Ca₂AsI(101̄4) on top of Si(100), coincidence cell 2 by r2SCAN+rVV10 → shortest interatomic distance across the interface 2.40 Å, dipole-induced potential shift at the interface -1.39 eV
Au(111) on SrAgP(0001) by r2SCAN+rVV10 with HSE06 band edges (remark: this method failed a lab check: a barrier's change between two metals on one substrate) → electron injection barrier 1.01 eV, hole injection barrier -0.0716 eV
TaB(111) on top of NaMgF₃(001) by r2SCAN+rVV10 (remark: this method failed a lab check: work of separation) → work of separation W_sep 0.973 J/m^2
InGaP₂(100) [zincblende (110)] on top of CuGaSe₂(110) by r2SCAN+rVV10 → work of separation W_sep 1.49 J/m^2, shortest interatomic distance across the interface 2.21 Å, dipole-induced potential shift at the interface 0.0742 eV
In on GaSb(110) by r2SCAN with HSE06 band edges (remark: this method failed a lab check: a barrier's change between two contacts on one III–V crystal; this method failed a lab check: a barrier's change between two nitrides or other such compounds on Si or Ge) → electron injection barrier 0.513 eV, hole injection barrier 0.0246 eV [observed: In on GaSb: Schottky barrier for electrons = 0.6 eV (300 K, n-type, highest reported value)]
P42/mnm MoO2(100) on P4/nmm PrOI(001) by r2SCAN+rVV10 → shortest interatomic distance across the interface 3.27 Å, dipole-induced potential shift at the interface 0.102 eV
RbTmS₂(101̄1) on top of ZnF₂(100) by r2SCAN+rVV10 → work of separation W_sep 0.979 J/m^2, shortest interatomic distance across the interface 2.15 Å, dipole-induced potential shift at the interface -1.69 eV
CuZn(110) bonded to Na₂O(111) (antifluorite structure) by r2SCAN+rVV10 → interface spacing 2.85 Å
YPtSb(110)/GdScO₃(001) interface by r2SCAN+rVV10 with HSE06 band edges (remark: 4f levels left out) → band offset VBM(YPtSb) − VBM(GdScO₃) 3.65 eV, band offset CBM(YPtSb) − CBM(GdScO₃) -1.99 eV
In0.125Ga0.875Sb/In0.9375Al0.0625As on AlAs0.3125Sb0.6875(001) by HSE06 + SOC → band offset CBM(In₀.₉₃₇₅Al₀.₀₆₂₅As) − CBM(In₀.₁₂₅Ga₀.₈₇₅Sb) -0.805 eV, band offset VBM(In₀.₁₂₅Ga₀.₈₇₅Sb) − VBM(In₀.₉₃₇₅Al₀.₀₆₂₅As) 0.740 eV, calculated energy gap of In₀.₁₂₅Ga₀.₈₇₅Sb 0.509 eV, calculated energy gap of In₀.₉₃₇₅Al₀.₀₆₂₅As 0.445 eV
SiC₂N₄(100) on top of ZrGeO₄(001) by r2SCAN+rVV10 → work of separation W_sep 1.13 J/m^2, shortest interatomic distance across the interface 1.68 Å, dipole-induced potential shift at the interface 1.13 eV
AuSn₄(001) on CsCuO(110) by r2SCAN+rVV10 with HSE06 band edges (remark: this method failed a lab check: a barrier's change between two metals on one substrate) → electron injection barrier 1.51 eV, hole injection barrier 0.677 eV